Simulation summary

| Crystal | System | Theory | Remark | Highest phonon wavenumber at q = 0 (without LO–TO splitting) [cm-1] |
|---|---|---|---|---|
| Heusler Co2FeGe | -1.2% axial strain in the [110] direction | GGA-PBEsol | without LO-TO splitting | 258 |